* fcc Ir(100) after random deposition of 14.4 O atoms per nm² and a subsequent anneal, ensemble average over 2 supercells, each 118 Å² in surface area: r2SCAN + Boltzmann transport (remark: this method missed its lab check) 1 - p (0 for a specular surface) 0.772, thickness-normalised excess resistivity Δρ·d for one surface of a thick film 5.72 μΩ cm nm
* bcc Mo(100) roughened by a compact island of about half a monolayer of its own atoms, surface cell area 159 Å²: LAK + Boltzmann transport (remark: the same calculation in r2SCAN missed its lab check; the bare face reconstructs in this cell) 1 - p (0 for a specular surface) 0.814, thickness-normalised excess resistivity Δρ·d for one surface of a thick film 10.95 μΩ cm nm
* single Ti adsorbate per surface cell on the Si-terminated (111) surface of fluorite NiSi2, as-cut spacing of 0.78 Å from the top layer to the (Ni) layer below, A = 151 Å² per surface cell: LAK + Boltzmann transport (remark: the same calculation in r2SCAN missed its lab check on pure metals) 1 - p (0 for a specular surface) 0.604, thickness-normalised excess resistivity Δρ·d for one surface of a thick film 18.93 μΩ cm nm, diffuse scattering cross section per defect 14.2 Å², resistivity-thickness product increment from surface defects, per unit areal density (1 nm⁻²), referenced to the clean surface 4.44 μΩ cm nm
* Pmmn Cu3Al(100) with a flat, clean surface, primitive surface cell, with the a axis shorter than b: r2SCAN + Boltzmann transport (remark: this method missed its lab check on pure metals) 1 - p (0 for a specular surface) 0.115, thickness-normalized surface resistivity contribution, Δρ·t per surface, thick film, current-direction average 1.93 μΩ cm nm, Δρ·d per surface, thick-film limit, I ∥ [001] 1.53 μΩ cm nm, Δρ·d per surface, thick-film limit, I ∥ [010] 2.32 μΩ cm nm, pre-relaxation diffuseness 1 - p of electron scattering (0 if perfectly specular) 0.111, resistivity increase due to surface scattering times film thickness, per surface, for thick films with specularity set to zero 16.73 μΩ cm nm
* N/CoSi2(110) (fluorite structure, 1 adatom/cell), surface cell area 120 Å²: PBEsol + Boltzmann transport (remark: the same calculation in r2SCAN missed its lab check on pure metals; the bare face reconstructs in this cell) 1 - p (0 for a specular surface) 0.692, thickness-normalized surface resistivity contribution, Δρ·t per surface, thick film, current-direction average 11.73 μΩ cm nm, Δρ·d per surface, thick-film limit, I ∥ [1-10] 12.56 μΩ cm nm, Δρ·d per surface, thick-film limit, I ∥ [001] 10.91 μΩ cm nm, diffuse scattering cross section per defect 46.6 Å², resistivity-thickness product increment from surface defects, per unit areal density (1 nm⁻²), referenced to the clean surface 7.91 μΩ cm nm
* H-covered bcc W(100) (8.1 H/nm², random deposition followed by annealing), ensemble average over 2 supercells, each 161 Å² in surface area: PBEsol+SOC + Boltzmann transport (remark: the same calculation in r2SCAN missed its lab check; the bare face reconstructs in this cell) 1 - p (0 for a specular surface) 0.742, thickness-normalised excess resistivity Δρ·d for one surface of a thick film 15.00 μΩ cm nm
* annealed hcp Ru(0001) surface with 14.8 randomly deposited O atoms per nm², ensemble average over 2 supercells, each 101 Å² in surface area: PBEsol + Boltzmann transport (remark: the same calculation in r2SCAN missed its lab check) 1 - p (0 for a specular surface) 0.523, thickness-normalised excess resistivity Δρ·d for one surface of a thick film 3.76 μΩ cm nm
* clean Al-terminated Ru2Al3(001) surface (Os2Al3-type structure), as-cut spacing of 1.26 Å from the top layer to the (Ru) layer below, primitive surface cell: LAK + Boltzmann transport (remark: the same calculation in r2SCAN missed its lab check on pure metals) 1 - p (0 for a specular surface) 0.003, thickness-normalised excess resistivity Δρ·d for one surface of a thick film 0.05 μΩ cm nm, pre-relaxation diffuseness 1 - p of electron scattering (0 if perfectly specular) 0.002, resistivity increase due to surface scattering times film thickness, per surface, for thick films with specularity set to zero 17.52 μΩ cm nm
* Ru adatom on MnP-type NiSi(010), one per surface cell, surface cell area 114 Å²: LAK + Boltzmann transport (remark: the same calculation in r2SCAN missed its lab check on pure metals) 1 - p (0 for a specular surface) 0.729, thickness-normalized surface resistivity contribution, Δρ·t per surface, thick film, current-direction average 15.87 μΩ cm nm, Δρ·d per surface, thick-film limit, I ∥ [100] 11.79 μΩ cm nm, Δρ·d per surface, thick-film limit, I ∥ [001] 19.95 μΩ cm nm, diffuse scattering cross section per defect 37.6 Å², resistivity-thickness product increment from surface defects, per unit areal density (1 nm⁻²), referenced to the clean surface 8.18 μΩ cm nm
* fcc Al(111) after random deposition of 8.1 O atoms per nm² and a subsequent anneal, ensemble average over 2 supercells, each 111 Å² in surface area: PBEsol + Boltzmann transport (remark: the same calculation in r2SCAN missed its lab check) 1 - p (0 for a specular surface) 0.911, thickness-normalised excess resistivity Δρ·d for one surface of a thick film 8.14 μΩ cm nm
* CrB-type ZrSi(001) with a flat, clean surface, primitive surface cell: LAK + Boltzmann transport (remark: the same calculation in r2SCAN missed its lab check on pure metals) 1 - p (0 for a specular surface) 0.339, thickness-normalized surface resistivity contribution, Δρ·t per surface, thick film, current-direction average 17.21 μΩ cm nm, Δρ·d per surface, thick-film limit, I ∥ [100] 25.44 μΩ cm nm, Δρ·d per surface, thick-film limit, I ∥ [010] 8.93 μΩ cm nm, pre-relaxation diffuseness 1 - p of electron scattering (0 if perfectly specular) 0.237, resistivity increase due to surface scattering times film thickness, per surface, for thick films with specularity set to zero 50.81 μΩ cm nm
* MnP-type NiSi(010) under a thin melt-quenched Al2O3 layer, layer of 48 atoms per nm², mean of 2 samples, 114 Å² surface cell: LAK + Boltzmann transport (remark: the same calculation in r2SCAN missed its lab check on pure metals; a learned potential made the layer) 1 - p (0 for a specular surface) 0.916, thickness-normalized surface resistivity contribution, Δρ·t per surface, thick film, current-direction average 19.92 μΩ cm nm, Δρ·d per surface, thick-film limit, I ∥ [100] 15.71 μΩ cm nm, Δρ·d per surface, thick-film limit, I ∥ [001] 24.13 μΩ cm nm
* fcc Cu(110) under a thin melt-quenched SiC layer, layer of 44 atoms per nm², mean of 2 samples, 108 Å² surface cell: PBEsol + Boltzmann transport (remark: the same calculation in r2SCAN missed its lab check; a learned potential made the layer) 1 - p (0 for a specular surface) 0.978, thickness-normalized surface resistivity contribution, Δρ·t per surface, thick film, current-direction average 12.82 μΩ cm nm, Δρ·d per surface, thick-film limit, I ∥ [1-10] 13.22 μΩ cm nm, Δρ·d per surface, thick-film limit, I ∥ [001] 12.43 μΩ cm nm
* D022 Al3Hf(112) roughened by 0.5 monolayer of its own atoms on random lattice sites, mean of 2 samples, 116 Å² surface cell: PBEsol + Boltzmann transport (remark: the same calculation in r2SCAN missed its lab check on pure metals) 1 - p (0 for a specular surface) 0.864, thickness-normalized surface resistivity contribution, Δρ·t per surface, thick film, current-direction average 22.83 μΩ cm nm, Δρ·d per surface, thick-film limit, I ∥ [11-1] 26.62 μΩ cm nm, Δρ·d per surface, thick-film limit, I ∥ [1-10] 19.01 μΩ cm nm
* CsCl-type IrAl(110) with an ordered adlayer of one H atom per primitive surface cell, single primitive cell in the surface plane, no lateral supercell: r2SCAN + Boltzmann transport (remark: this method missed its lab check on pure metals; the layer's order was imposed; the layer has no moiré or disorder to scatter from) 1 - p (0 for a specular surface) 0.270, thickness-normalized surface resistivity contribution, Δρ·t per surface, thick film, current-direction average 11.73 μΩ cm nm, Δρ·d per surface, thick-film limit, I ∥ [001] 2.19 μΩ cm nm, Δρ·d per surface, thick-film limit, I ∥ [1-10] 21.00 μΩ cm nm
* thin melt-quenched Ru film on fcc Rh(100), layer with 28 atoms nm⁻², mean of 2 structures, cell cross-section 116 Å²: r2SCAN + Boltzmann transport (remark: this method missed its lab check; a learned potential made the layer; so thin a layer can crystallize, which makes the result depend on the cell) 1 - p (0 for a specular surface) 0.471, thickness-normalised excess resistivity Δρ·d for one surface of a thick film 3.13 μΩ cm nm
* Si-terminated fluorite NiSi2(111) under a thin melt-quenched Ta layer, layer of 26 atoms per nm², mean of 2 samples, cut with its top layer 0.78 Å above the next (Ni) layer, 151 Å² surface cell: r2SCAN + Boltzmann transport (remark: this method missed its lab check on pure metals; a learned potential made the layer; so thin a layer can crystallize, which makes the result depend on the cell) 1 - p (0 for a specular surface) 0.764, thickness-normalised excess resistivity Δρ·d for one surface of a thick film 23.17 μΩ cm nm
* Al-terminated θ-CuAl2(100) roughened by a half-monolayer strip of its own atoms between two straight steps, cut with its top layer 1.09 Å above the next (Al) layer, steps about 12.0 Å apart, 115 Å² surface cell: r2SCAN + Boltzmann transport (remark: this method missed its lab check on pure metals; the bare face reconstructs in this cell) 1 - p (0 for a specular surface) 0.801, thickness-normalized surface resistivity contribution, Δρ·t per surface, thick film, current-direction average 11.68 μΩ cm nm, Δρ∥·t per surface in the large-thickness limit (current parallel to the steps, along [001]) 9.41 μΩ cm nm, surface-scattering resistivity × thickness per surface of a thick film, for transport across the steps along [010] 13.92 μΩ cm nm
* rough surface formed by placing 0.5 ML of PdSi atoms on randomly chosen lattice sites atop MnP-structure PdSi(010), ensemble average over 2 supercells, each 137 Å² in surface area: r2SCAN + Boltzmann transport (remark: this method missed its lab check on pure metals) 1 - p (0 for a specular surface) 0.902, thickness-normalized surface resistivity contribution, Δρ·t per surface, thick film, current-direction average 20.73 μΩ cm nm, Δρ·d per surface, thick-film limit, I ∥ [100] 16.03 μΩ cm nm, Δρ·d per surface, thick-film limit, I ∥ [001] 25.43 μΩ cm nm
* C54 TiSi2(001) under a thin melt-quenched TiN layer, layer of 45 atoms per nm², mean of 2 samples, 157 Å² surface cell, with a the shortest axis and c the longest: r2SCAN + Boltzmann transport (remark: this method missed its lab check on pure metals; a learned potential made the layer; the bare face reconstructs in this cell; so thin a layer can crystallize, which makes the result depend on the cell) 1 - p (0 for a specular surface) 0.734, thickness-normalized surface resistivity contribution, Δρ·t per surface, thick film, current-direction average 12.05 μΩ cm nm, Δρ·d per surface, thick-film limit, I ∥ [100] 13.18 μΩ cm nm, Δρ·d per surface, thick-film limit, I ∥ [010] 10.91 μΩ cm nm
* TiSi2(110) (C49 phase) with a clean, flat Si-terminated surface, as-cut spacing of 0.40 Å from the top layer to the (Si) layer below, primitive surface cell: PBEsol + Boltzmann transport (remark: the same calculation in r2SCAN missed its lab check on pure metals) 1 - p (0 for a specular surface) 0.823, thickness-normalized surface resistivity contribution, Δρ·t per surface, thick film, current-direction average 44.80 μΩ cm nm, Δρ·d per surface, thick-film limit, I ∥ [001] 24.18 μΩ cm nm, Δρ·d per surface, thick-film limit, I ∥ [1-10] 65.44 μΩ cm nm, pre-relaxation diffuseness 1 - p of electron scattering (0 if perfectly specular) 0.812, resistivity increase due to surface scattering times film thickness, per surface, for thick films with specularity set to zero 54.47 μΩ cm nm
* Al-terminated (100) surface of CsCl-type NiAl with one F adatom per supercell, surface cell area 131 Å²: PBEsol + Boltzmann transport (remark: the same calculation in r2SCAN missed its lab check on pure metals) 1 - p (0 for a specular surface) 0.062, thickness-normalised excess resistivity Δρ·d for one surface of a thick film 0.71 μΩ cm nm, diffuse scattering cross section per defect 5.1 Å², resistivity-thickness product increment from surface defects, per unit areal density (1 nm⁻²), referenced to the clean surface 0.59 μΩ cm nm
* L10 TiAl(111) roughened by a half-monolayer strip of its own atoms between two straight steps, step spacing ≈ 14.8 Å, surface cell area 83 Å²: r2SCAN + Boltzmann transport (remark: this method missed its lab check on pure metals; a lower electronic state was found but not used) 1 - p (0 for a specular surface) 0.887, thickness-normalized surface resistivity contribution, Δρ·t per surface, thick film, current-direction average 16.18 μΩ cm nm, Δρ∥·t per surface in the large-thickness limit (current parallel to the steps, along [1-10]) 10.48 μΩ cm nm, surface-scattering resistivity × thickness per surface of a thick film, for transport across the steps along [11-2] 21.80 μΩ cm nm
* P21/m AuAl(010) under a thin melt-quenched Al2O3 layer, layer of 50 atoms per nm², mean of 2 samples, 160 Å² surface cell, cell with β = 92°: PBEsol + Boltzmann transport (remark: the same calculation in r2SCAN missed its lab check on pure metals; a learned potential made the layer; a wider cell would probably scatter more) 1 - p (0 for a specular surface) 0.712, thickness-normalized surface resistivity contribution, Δρ·t per surface, thick film, current-direction average 14.29 μΩ cm nm, Δρ·d per surface, thick-film limit, I ∥ [100] 18.45 μΩ cm nm, added resistivity times thickness per surface of a thick film (current perpendicular to [100]) 10.11 μΩ cm nm
* H/Cu(110) (fcc) with one H adatom per cell, surface cell area 108 Å²: r2SCAN + Boltzmann transport (remark: this method missed its lab check) 1 - p (0 for a specular surface) 0.246, thickness-normalized surface resistivity contribution, Δρ·t per surface, thick film, current-direction average 3.24 μΩ cm nm, Δρ·d per surface, thick-film limit, I ∥ [1-10] 2.75 μΩ cm nm, Δρ·d per surface, thick-film limit, I ∥ [001] 3.73 μΩ cm nm, diffuse scattering cross section per defect 14.8 Å², resistivity-thickness product increment from surface defects, per unit areal density (1 nm⁻²), referenced to the clean surface 1.95 μΩ cm nm
* thin melt-quenched Ta film on fcc Cu(110), layer with 26 atoms nm⁻², mean of 2 structures, cell cross-section 108 Å²: PBEsol + Boltzmann transport (remark: the same calculation in r2SCAN missed its lab check; a learned potential made the layer; so thin a layer can crystallize, which makes the result depend on the cell) 1 - p (0 for a specular surface) 0.985, thickness-normalized surface resistivity contribution, Δρ·t per surface, thick film, current-direction average 12.91 μΩ cm nm, Δρ·d per surface, thick-film limit, I ∥ [1-10] 12.73 μΩ cm nm, Δρ·d per surface, thick-film limit, I ∥ [001] 13.09 μΩ cm nm
* fluorite PtAl2(110) roughened by a half-monolayer strip of its own atoms between two straight steps, step spacing ≈ 11.8 Å, surface cell area 99 Å²: r2SCAN + Boltzmann transport (remark: this method missed its lab check on pure metals) 1 - p (0 for a specular surface) 0.617, thickness-normalized surface resistivity contribution, Δρ·t per surface, thick film, current-direction average 8.97 μΩ cm nm, Δρ∥·t per surface in the large-thickness limit (current parallel to the steps, along [1-10]) 6.18 μΩ cm nm, surface-scattering resistivity × thickness per surface of a thick film, for transport across the steps along [001] 11.73 μΩ cm nm
* hcp Ru(11-20) under a thin melt-quenched SiO2 layer deposited with about 4 extra O atoms per nm², layer of 41 atoms per nm², mean of 2 samples, 80 Å² surface cell: PBEsol + Boltzmann transport (remark: the same calculation in r2SCAN missed its lab check; a learned potential made the layer) 1 - p (0 for a specular surface) 0.824, thickness-normalized surface resistivity contribution, Δρ·t per surface, thick film, current-direction average 6.37 μΩ cm nm, Δρ·d per surface, thick-film limit, I ∥ [0001] 3.31 μΩ cm nm, Δρ·d per surface, thick-film limit, I ∥ [1-100] 9.44 μΩ cm nm
* A15-type Mo3Si(100) with mixed Mo/Si termination and a single H adatom per supercell, surface cell area 95 Å²: PBEsol + Boltzmann transport (remark: the same calculation in r2SCAN missed its lab check on pure metals) 1 - p (0 for a specular surface) 0.312, thickness-normalized surface resistivity contribution, Δρ·t per surface, thick film, current-direction average 6.18 μΩ cm nm, excess resistivity–thickness product per surface in the thick-film limit, along the less resistive of two orthogonal in-plane directions 6.07 μΩ cm nm, Δρ·d per surface (thick-film limit, current along the higher-resistivity of two orthogonal in-plane axes) 6.30 μΩ cm nm, diffuse scattering cross section per defect 18.3 Å², resistivity-thickness product increment from surface defects, per unit areal density (1 nm⁻²), referenced to the clean surface 3.64 μΩ cm nm
* Al5W(10-10) (P6322 phase) with a clean, flat Al-terminated surface, single primitive cell in the surface plane, no lateral supercell: LAK + Boltzmann transport (remark: the same calculation in r2SCAN missed its lab check on pure metals) 1 - p (0 for a specular surface) 0.405, thickness-normalized surface resistivity contribution, Δρ·t per surface, thick film, current-direction average 20.84 μΩ cm nm, Δρ·d per surface, thick-film limit, I ∥ [1-210] 11.68 μΩ cm nm, Δρ·d per surface, thick-film limit, I ∥ [0001] 30.17 μΩ cm nm, pre-relaxation diffuseness 1 - p of electron scattering (0 if perfectly specular) 0.424, resistivity increase due to surface scattering times film thickness, per surface, for thick films with specularity set to zero 51.43 μΩ cm nm
* Al-terminated D022 Al3V(001) with a flat, clean surface, single primitive cell in the surface plane, no lateral supercell: PBEsol + Boltzmann transport (remark: the same calculation in r2SCAN missed its lab check on pure metals) 1 - p (0 for a specular surface) 0.022, thickness-normalised excess resistivity Δρ·d for one surface of a thick film 2.98 μΩ cm nm, pre-relaxation diffuseness 1 - p of electron scattering (0 if perfectly specular) 0.026, resistivity increase due to surface scattering times film thickness, per surface, for thick films with specularity set to zero 137.67 μΩ cm nm
* Pd/Si-terminated Fe2P-type Pd2Si(0001) under a thin melt-quenched Al2O3 layer, layer of 52 atoms per nm², mean of 2 samples, cut with its top layer 1.75 Å above the next (Pd/Si) layer, termination variant 1, 145 Å² surface cell: LAK + Boltzmann transport (remark: the same calculation in r2SCAN missed its lab check on pure metals; a learned potential made the layer) 1 - p (0 for a specular surface) 0.604, thickness-normalised excess resistivity Δρ·d for one surface of a thick film 29.03 μΩ cm nm